When the gas-phase reaction [GaCl2(NMe2)]2 → 2 GaCl2(NMe2) is calculated with a collision-limit estimate on ωB97M(2)//PBE0-D3(BJ) (remark: not checked against measurements), the log10 of an upper bound on the high-pressure rate constant in s⁻¹ at 200 °C is -6.1, the log10 of an upper bound on the high-pressure rate constant in s⁻¹ at 300 °C is -1.5 and the log10 of an upper bound on the high-pressure rate constant in s⁻¹ at 400 °C is 1.7.
When the gas-phase reaction SeMe(NMe2) → SeMe + NMe2 is calculated with a collision-limit estimate on ωB97M-V//PBE0-D3(BJ) (remark: not checked against measurements), the log10 of an upper bound on the high-pressure rate constant in s⁻¹ at 200 °C is -2.6, the log10 of an upper bound on the high-pressure rate constant in s⁻¹ at 300 °C is 1.1 and the log10 of an upper bound on the high-pressure rate constant in s⁻¹ at 400 °C is 3.7.
When the gas-phase reaction [ZrMe4]2 → 2 ZrMe4 is calculated with a collision-limit estimate on CCSD(T)//PBE0-D3(BJ) (remark: not checked against measurements), the log10 of an upper bound on the high-pressure rate constant in s⁻¹ at 200 °C is 12.7.
When the gas-phase reaction AlMe2(OH) → AlMe(OH) + Me is calculated with a collision-limit estimate on ωB97M-V//PBE0-D3(BJ) (remark: not checked against measurements), the log10 of an upper bound on the high-pressure rate constant in s⁻¹ at 200 °C is -21.3, the log10 of an upper bound on the high-pressure rate constant in s⁻¹ at 300 °C is -14.5 and the log10 of an upper bound on the high-pressure rate constant in s⁻¹ at 400 °C is -9.7.
When the gas-phase reaction SiI(OMe)3 → SiI(OMe)2 + OMe is calculated with a collision-limit estimate on PBE0-D3(BJ) (remark: not checked against measurements), the log10 of an upper bound on the high-pressure rate constant in s⁻¹ at 200 °C is -31.5, the log10 of an upper bound on the high-pressure rate constant in s⁻¹ at 300 °C is -22.6 and the log10 of an upper bound on the high-pressure rate constant in s⁻¹ at 400 °C is -16.3.
We ran a collision-limit estimate on CCSD(T)//PBE0-D3(BJ) on the gas-phase reaction SiF2 → SiF + F (remark: not checked against measurements) and found that its log10 of an upper bound on the high-pressure rate constant in s⁻¹ at 200 °C is -54.0, its log10 of an upper bound on the high-pressure rate constant in s⁻¹ at 300 °C is -41.7 and its log10 of an upper bound on the high-pressure rate constant in s⁻¹ at 400 °C is -33.0.
We ran a collision-limit estimate on ωB97M-V//PBE0-D3(BJ) on the gas-phase reaction [AlEtCl2]2 → 2 AlEtCl2 (remark: not checked against measurements) and found that its log10 of an upper bound on the high-pressure rate constant in s⁻¹ at 200 °C is 5.4, its log10 of an upper bound on the high-pressure rate constant in s⁻¹ at 300 °C is 7.9 and its log10 of an upper bound on the high-pressure rate constant in s⁻¹ at 400 °C is 9.7.
We ran a collision-limit estimate on r²SCAN-D4//PBE0-D3(BJ) on the gas-phase reaction MnCp(CO)2(NMe3) → MnCp(CO)(NMe3) + CO (remark: not checked against measurements; a ground state's spin is unsure) and found that its log10 of an upper bound on the high-pressure rate constant in s⁻¹ at 200 °C is -2.0, its log10 of an upper bound on the high-pressure rate constant in s⁻¹ at 300 °C is 1.8 and its log10 of an upper bound on the high-pressure rate constant in s⁻¹ at 400 °C is 4.4.